First-principles data

GaBiSe$_2$Te in P3m1, #156, +1.6% biaxial strain in the (0001) plane | rev-vdW-DF2 | average volume per atom: 27.6 Å3/atom
Ta$_3$SnSi in Cmmm, #65 | PET-OMat-S (machine-learned potential) | average volume per atom: 17.8 Å3/atom
Pb$_2$Cd$_2$SnS$_5$ in I4mm, #107, +0.5% biaxial strain in the (110) plane | GAM | average volume per atom: 26.6 Å3/atom
Pb$_2$CN$_2$Cl$_2$ in C2/m, #12 | MACE-MPA-0 (machine-learned potential) (remark: doubtful: it relaxed to a cell whose proportions differ from the given one's by over 8%; without LO-TO splitting) | highest Γ-point phonon frequency: 2024 cm-1
In$_2$B$_4$PSb$_5$ in Cm, #8 | r2SCAN | calculated energy gap: 0.00 eV
Mg$_2$C$_3$ in Pnnm, #58, -2% biaxial strain in the (001) plane | PBEsol | conduction-band effective mass: 0.46 m_0
LaFe$_2$Si in P6$_3$/mmc, #194 | PBEsol | near-Fermi-level density of states (DOS, window half-width ≈ 0.2 eV): 0.630 states/eV per atom | spin polarisation in the vicinity of the Fermi level: 8.03 % | Hill-averaged shear modulus G$_H$: 46.96 GPa | modulus of elasticity (Hill average): 123.7 GPa | C$_{11}$: 247.4 GPa | C$_{12}$: 103.8 GPa
La$_2$CdZnP$_2$O$_2$ in P$\bar{4}$m2, #115 | PBEsol | directional harmonic mean hole mass ⟨1/m$_h$*⟩⁻¹: 0.373 m_0 | Hill-averaged shear modulus G$_H$: 40.11 GPa | modulus of elasticity (Hill average): 102.7 GPa | C$_{11}$: 174.2 GPa | C$_{12}$: 43.58 GPa
TiMoCo$_6$ in P$\bar{6}$m2, #187, -2% biaxial strain in the (0001) plane | SCAN | near-Fermi-level density of states (DOS, window half-width ≈ 0.2 eV): 0.710 states/eV per atom
Zn3Hg2S4Se in I-4m2 | PET-OMat-S (machine-learned potential) | lowest zone-centre optic mode frequency (negative when imaginary): 12.47 cm-1
MgZn$_3$Se$_4$ in P$\bar{4}$m2, #115 | BLYP | lowest zone-centre optic mode frequency (negative when imaginary): 59.80 cm-1
V$_2$Cu in Fmmm, #69 | MACE-MPA-0 (machine-learned potential) (remark: without LO-TO splitting) | highest Γ-point phonon frequency: 217 cm-1